Calculated properties

| Formula | Space group | System | Theory | Remark | Result |
|---|---|---|---|---|---|
| gaseous Rh(CO)(NH3)⁺ | - | triplet, cation of: ammine(carbonyl)rhodium | r2SCAN-D4//ωB97X-D3(BJ) | the singlet is spin-contaminated, so the true gap may differ much; a ground state's spin is unsure | singlet–triplet electronic energy gap (E_S − E_T) 0.24 eV |
| tetragonal (P42/nmc) ZrO2 with Zn on 3.12% of the cation sites and compensating vacancies on 1.56% of the O sites | - | clamped to the polar phase's (111) plane at -2% biaxial strain, in its own lowest orientation, one quasi-random Zr31ZnO63 cell | LDA | not checked against measurements | smallest pseudocubic lattice constant 5.014 Å; intermediate axis length of the pseudocubic unit cell 5.015 Å; longest edge of the pseudocubic cell 5.100 Å |
| CF2C(O)CHC(CF3)O* → CF2C(O)CHC(CF2)O* + F* on Cu(111) | - | - | optB88-vdW//rev-vdW-DF2 | the same calculation in rev-vdW-DF2 missed its lab check | activation energy from the adsorbed reactant 0.81 eV |
| polar orthorhombic HfO2 containing Si on 12.5% of the cation sites in a planar arrangement, adjacent cation planes normal to the a axis being filled in turn | - | free of stress, Hf28Si4O64 per cell, easiest unconstrained route found for 180° polarization switching in 32 formula units | PBEsol | not checked against measurements; the saddle is unconfirmed | polarisation switching barrier 36.9 meV per formula unit |
| SnS2 monolayer on a polar single-layer CuInP2Se6 substrate | - | √3×√3 on 1×1, 30° twist, polar layer lattice-matched by strain, its polarization P directed away from SnS2, contact at its Cu-free surface | r2SCAN+rVV10 | not checked against measurements | interlayer E_bind 16.04 meV/Å²; interlayer distance between facing atomic planes 3.180 Å; electrostatic potential difference (top vacuum minus bottom vacuum) -0.477 V; electron transfer to SnS2 from the polar layer 4.01 ×10¹² cm⁻² |
| ion-pair production in the gas phase (e + CF3CH2OH → CH2OH⁺ + CF3⁻ + e) | - | parent molecule: 2,2,2-trifluoroethanol | ωB97M-V//ωB97X-D3(BJ) | not checked against measurements | E_th (thermochemical, 0 K) 9.76 eV |
| α-cristobalite SiO2(101) at a single-silanol coverage of 4.9 groups/nm² | - | etch step (*O)3SiF + CF4(g) → (*O)2SiF2 + *OCF3 (CF4 breaking the Si-O back bond), 1.63 nm² supercell | r2SCAN+rVV10 | - | calculated HOMO–LUMO gap of the thin slab before the step, including surface states 6.68 eV; calculated gap between the highest occupied and lowest unoccupied levels of the thin slab at the TS, including surface states 2.17 eV; calculated band gap of the thin slab with adsorbed products, including surface states 6.60 eV |
| gas-phase dissociative ionization e⁻ + RuMeF → RuF⁺ + CH3 + 2 e⁻ | - | - | PBE0-D3(BJ)//ωB97X-D3(BJ) | not checked against measurements | E_th (thermochemical, 0 K) 10.74 eV |
| boron nitride (BN) | F-43m, no. 216 | under uniaxial tension along [110], all other stress components relaxed | r2SCAN | past the first instability in r2SCAN | σ_true (tension, ε = 15%) 80.0 GPa; σ_true (tension, ε = 17.5%) 84.2 GPa; σ_true (tension, ε = 20%) 86.2 GPa; σ_true (tension, ε = 22.5%) 86.2 GPa; σ_true (tension, ε = 25%) 84.6 GPa; σ_true (tension, ε = 27.5%) 81.2 GPa |
| amorphous Al2O3 with a surface fluorine density of 7.2 nm⁻² | - | Si atom (bonded to N and 3 C) of intact adsorbed SiMe3(NMe2), surface coverage 0.90 nm⁻² | HSE06 ΔSCF on r2SCAN+rVV10 geometries | its lab check passed, but had no case like this; one small patch, and a learned potential made the glass; the surface is metastable, as it has a lower form; a bond of the surface opens | Si 2p3/2 core-electron binding energy (CEBE) from the adsorbate-free substrate's vacuum level on a scale anchored to one measured line 107.40 eV |
| Ni_2 on clean monoclinic HfO2(-111) | - | lowest-energy geometry found, no chemical reaction with the support | r2SCAN+rVV10 | this method missed its lab check | E_f/atom, referenced to the bulk metal 1.94 eV; per-atom atomization energy of the supported cluster, to free atoms and the bare surface 2.91 eV |
| polar orthorhombic ZrO2 (space group Pca2₁) | - | stress-free, uniform polarization reversal with oxygen crossing the cation planes, through Pbcm | PBEsol | not checked against measurements | polarisation switching barrier 134.8 meV per formula unit; P_s along c (ΔP/2) 66.2 μC cm⁻² |
| Si(100)-(2×1), with one Br on each dimer atom | - | one impact of a neutral 50 eV Ar atom, incident at 75° from the normal, on a line that passes 1.68 Å from Br 2.1 Å above the top and 0.29 Å from Br 2.1 Å above the top, slab at 0 K, depths below the host's highest atom, negative above it | r2SCAN molecular dynamics | one trajectory, not a mean | potential energy gain after 0.8 fs -0.02 eV; potential energy gain after 5 fs -0.02 eV; potential energy gain after 9.2 fs -0.01 eV; potential energy gain after 13.4 fs -0.01 eV; potential energy gain after 17.6 fs 0.01 eV; potential energy gain after 21.7 fs 0.18 eV |
| the reactant complex of the gas-phase protolysis TaCl5 + (CH3)3CNH2 → Ta((CH3)3CNH)Cl4 + HCl | - | singlet | r2SCAN-D4//ωB97X-D3(BJ) | not checked against measurements | enthalpy change from the free reactants at 298 K -117.6 kJ/mol |
| Rh(C2H4)2Cp adsorbed on Rh(111) precovered with 1.9 (Cp) per nm² | - | 1.57 nm² surface supercell | optB88-vdW//rev-vdW-DF2 | the same calculation in rev-vdW-DF2 missed its lab check on clean surfaces | formation energy (against Rh(C2H4)2Cp(g)) -1.04 eV; change in adsorption energy relative to the clean surface (positive = weaker binding) 0.34 eV |
| native copper oxide modeled as Cu2O(100) with 5.6 bridging OH nm⁻² | - | reaction O-H* + Hf(OtBu)4 → O-Hf(OtBu)3* + tBuOH (Hf(OtBu)4 = tetrakis(tert-butoxo)hafnium), A = 1.43 nm², P = 10 Pa | transition-state theory on HSE06-D3(BJ)//r2SCAN+rVV10 | r2SCAN+rVV10 missed its lab check on sticking probabilities; crowded by its periodic images; includes a rearrangement of the surface | log₁₀ of the net reaction rate per surface site (s⁻¹) at 150 °C, side reactions ignored 4.1; log₁₀ of the net reaction rate per surface site (s⁻¹) at 250 °C, side reactions ignored 4.0; log₁₀ of the net reaction rate per surface site (s⁻¹) at 350 °C, side reactions ignored 3.3; log₁₀ of the net reaction rate per surface site (s⁻¹) at 450 °C, side reactions ignored 2.1 |
| H interstitial within a freestanding 1T-ZrS2 monolayer | - | - | r2SCAN+rVV10 | - | stable charge state at midgap Fermi level 1 e |
| aqueous Si-Si bond breaking by H2O with the aid of 1,2-diaminoethane for silicon modeled as a SiH2(SiH3)-SiH3 cluster | - | extra explicit waters: 3, etchant: 1 M, mechanism: associative | ωB97M-V/C-PCM//B3LYP-D4 | this method missed its lab check | Gibbs free energy of activation ΔG‡ at 25 °C for the greatest climb from the reactants or any previously reached minimum 74.6 kJ/mol; log10 k (Eyring, per bond, k in s⁻¹, 25 °C, 1 M etchant) -0.3 |
| amorphous indium gallium zinc oxide with an atomic ratio of In:Ga:Zn = 2:2:1 | - | Ga atom (bonded to 5 O at 1.84 to 2.13 Å), pristine, quenched model 5 | LAK on r2SCAN geometries | such values missed their lab check; a learned potential made the glass | C_Q(⁷¹Ga) 8.3 MHz |
| one Ir atom on unsupported monolayer hexagonal BN containing a Stone-Wales defect | - | at the energy maximum along the penetration reaction coordinate | r2SCAN+rVV10 | the atom heals the defect | energy required to deform the sheet 1.58 eV |
| β-Si3N4(0001) with 6.0 NH2 and 6.0 NH per nm² | - | reaction N-H* + N-SiH3* → (N)2SiH2* + H2 (later ligand exchange; following N-H* + SiH3(NiPr2) → N-SiH3* + HNiPr2; the grafted Si is bonded to one NH of the surface), 1.50 nm² cell | transition-state theory on HSE06-D3(BJ)//r2SCAN+rVV10 | r2SCAN+rVV10 missed its lab check on barriers | decadic logarithm of the kinetic constant for passing over the barrier, k in s⁻¹, at 100 °C -16.7; decadic logarithm of the kinetic constant for passing over the barrier, k in s⁻¹, at 200 °C -10.8; decadic logarithm of the kinetic constant for passing over the barrier, k in s⁻¹, at 300 °C -6.9; decadic logarithm of the kinetic constant for passing over the barrier, k in s⁻¹, at 400 °C -4.2 |
| amorphous indium gallium zinc oxide with an atomic ratio of In:Ga:Zn = 3:2:1 | - | O atom (bonded to 2 In and 1 Ga; 2.70 Å from the defect) at an O vacancy (charge 0; the missing O was bonded to 2 In and 1 Ga; nearest metals In at 1.8 Å, In at 2.3 Å, Ga at 2.6 Å, Ga at 3.0 Å and Ga at 3.3 Å) | r2SCAN | not checked against measurements; a learned potential made the glass; it may ionize in a larger cell; with the core hole its sign may differ | O 1s XPS binding energy shift (initial-state approximation) referenced to the mean of all O sites in the defect-free film 0.33 eV; ΔE_B(O 1s, initial state) with respect to the same site in the defect-free cell 0.23 eV |
| monoclinic gallia | - | C on the O site, O site type: 3 × Ga at mean 1.91 Å, spin polarization 1 μB at q = +3 and 0 μB at q = +2, metastable minimum used for q = +3 | DD-r2SCAN | it has rearranged away from the named sites; one charge is never the lowest (negative U) | (+3/+2) charge transition level above the VBM 2.41 eV; (+3/+2) charge transition level below the CBM 3.13 eV |
| TiN(100) (clean surface) | - | reaction Mo(C6H6)2 → C12H11Mo* + H* (by C-H scission, on the surface's metal atoms) at a full inhibitor layer of bis(dimethylamino)dimethylsilane (bound by SiMe2(NMe2)2 → SiC4H12N* + C2H6N*; 1.1 per nm²), less one molecule per cell,, 1.78 nm² surface unit cell | r2SCAN+rVV10 | its electronic state is in doubt | Bader net atomic charge of the reacting Ti at the saddle point 1.85 e; Bader net atomic charge of the reacting C at the saddle point -0.30 e; Bader net atomic charge of the reacting H at the saddle point -0.24 e |